## (11-20) face of 4H-SiC, initially bare, after uptake of 7.5 F per square nanometre, 1.07 nm² slab cell
r²SCAN+rVV10 results
remark: from a provisional projection
average F–Si ICOHP of added F bonded to 1 Si: -8.88 eV
mean BO(F–Si) by ICOBI, added F bonded to 1 Si: 0.68

## indium zinc oxide (amorphous, 2 In per 1 Zn), O atom (bonded to 2 In and 1 Zn; 3.43 Å from the defect) at an O vacancy holding one H (charge -1; as H on metal; the missing O was bonded to 3 In and 1 Zn; nearest metals In at 1.8 Å, In at 2.3 Å, Zn at 2.7 Å, In at 3.7 Å and In at 3.8 Å)
HSE06 on r²SCAN geometries results
remark: such values missed their lab check; a learned potential made the glass; it may ionize in a larger cell; metals trap two of the electrons, and in HSE06 such forms are almost never as stable as charge +1
¹⁷O C_Q: 5.27 MHz

## V_S + 2H defect close to the a-HfO2/1L-WS2 interface, z = 1.5 Å into the WS2 monolayer, with z = 0 at interface 1
HSE06+D3(BJ) results
remark: one site in one model; the passivant doesn't stay bonded at the defect; its depth differs with its charge; this method missed its lab check
isotropic 183W hyperfine splitting constant of the atom bearing the most spin density, in the +1 charge state: -8.8 MHz

## indium gallium oxide (amorphous, 1 In per 2 Ga), Ga atom (bonded to 5 O; 3.73 Å from the defect) at interstitial H (charge -1; as a hydroxyl; nearest metals Ga at 2.3 Å, In at 2.5 Å, In at 2.5 Å, In at 2.8 Å and Ga at 3.1 Å)
LAK on r²SCAN geometries results
remark: such values missed their lab check; a learned potential made the glass; metals trap two of the electrons, and in HSE06 such forms are almost never as stable as charge +1; includes a lasting rearrangement of the glass
⁷¹Ga quadrupolar coupling constant C_Q: -20.9 MHz